* URh2Sn (space group I4/mmm): r²SCAN bulk elastic modulus 155 GPa
* EuGd$_2$BeO$_5$ (space group P2$_1$/c): r²SCAN bulk elastic modulus 152 GPa
* Sr$_2$CuSi (space group R3m): r2SCAN+rVV10 bulk elastic modulus 26 GPa
* Ba$_3$AgSn$_3$ (space group C2/m): r2SCAN+rVV10 bulk elastic modulus 29 GPa
* Sc5Se6 (space group C2/m): r2SCAN+rVV10 bulk elastic modulus 75 GPa
* ScTaN$_2$ (space group P6$_3$/mmc): r²SCAN bulk elastic modulus 293 GPa
* La$_4$Ga$_2$O$_9$ (space group P2$_1$/c): GGA-PBEsol bulk elastic modulus 117 GPa
* Sc2NiGe (space group P21/m): r²SCAN bulk elastic modulus 101 GPa
* Co$_5$Ni$_7$ (space group P4/mmm): r²SCAN bulk elastic modulus 221 GPa
* CaIrGa3 (space group Pm-3m): r²SCAN bulk elastic modulus 103 GPa
* Na$_2$Ti$_3$O$_7$ (disodium trititanate) (space group P2$_1$/m): r2SCAN+rVV10 bulk elastic modulus 108 GPa
* maldonite (Au$_2$Bi): r2SCAN+rVV10 bulk elastic modulus 119 GPa
* Mn$_3$WO$_6$ (space group R-3): r2SCAN+U+rVV10 bulk elastic modulus 140 GPa
* NaHf3N4 (space group Cmmm): r²SCAN bulk elastic modulus 222 GPa
* CaGa (space group Cmcm): r²SCAN bulk elastic modulus 39 GPa
* NaPt$_3$B (space group P6/mmm): GGA-PBEsol bulk elastic modulus 178 GPa
* AgPbBr$_3$ (space group Cmcm): r2SCAN+rVV10 bulk elastic modulus 43 GPa
* Zr$_{15}$WSi$_{16}$ (space group Cm): r²SCAN bulk elastic modulus 153 GPa
* ThNiSi (space group I4$_1$md): r²SCAN bulk elastic modulus 128 GPa
* HgV$_2$O$_6$ (mercury(II) metavanadate) (space group Pbcn): r²SCAN bulk elastic modulus 125 GPa
* ScTi3N4 (space group R-3m): r²SCAN bulk elastic modulus 274 GPa
* PdZrF$_6$ (space group R-3): r²SCAN bulk elastic modulus 12 GPa
* W3B2 (space group Cmmm): GGA-PBEsol bulk elastic modulus 351 GPa
* Y$_2$Co$_2$Cu (space group Immm): r²SCAN bulk elastic modulus 92 GPa
* ScAlO$_3$ (scandium orthoaluminate) (space group R-3): r²SCAN bulk elastic modulus 217 GPa [measured: ScAlO3 (orthorhombic perovskite, Pnma): bulk modulus 232 GPa (298 K)]
* Ca8Nb7SbO24(O2)4 (space group P1): r²SCAN bulk elastic modulus 98 GPa
* FeCo3B4 (space group Pm): r²SCAN bulk elastic modulus 294 GPa
* La3AgSnSe7 (space group P63): r2SCAN+rVV10 bulk elastic modulus 56 GPa
* Hf$_2$Hg (space group I4/mmm): r2SCAN+rVV10 bulk elastic modulus 127 GPa
* MgAl2GeN4 (space group I-42m): GGA-PBEsol bulk elastic modulus 180 GPa
* CuAlOS (space group P2$_1$/c): r²SCAN bulk elastic modulus 58 GPa
* AgZnGaSe$_3$ (space group I-42d): r²SCAN bulk elastic modulus 61 GPa